We ran PBEsol on HSE06 geometries on an Ir_In center in bixbyite indium(III) oxide (Ia-3) (charge +2, spin 1, on the In site with 6 O at a mean 2.18 Å, about Ci symmetry, nucleus: In with 6 O at 2.10 to 2.37 Å, 3.37 Å from the atom with the most spin, mean of 2 alike) (remark: the isotropic part lacks core polarization) and found that its ¹¹⁵In isotropic hyperfine constant is 76.4 MHz and its ¹¹⁵In anisotropic HF coupling A_aniso (A∥ = A_iso + 2A_aniso) is 4.43 MHz.